DFT results

With LC-ωPBE-D3(BJ)/SMD//B3LYP-D4, we obtain for the oxidation of the Ge–Si bond in SiGe (modeled as a GeH(OH)2-SiH3 cluster) by H2O2 together with F⁻ in aqueous solution (multi-step oxidation pathway, 3 extra explicit waters, 1 mol L⁻¹ pre-associated etchant) (remark: this method missed its lab check) a Gibbs energy of the fifth transition state relative to the separated reactants (Ge-O forms, O-O breaks and 2 H transfers, 25 °C) of 97.1 kJ/mol and a ΔG of the product complex vs. separated reactants (25 °C) of -446.4 kJ/mol.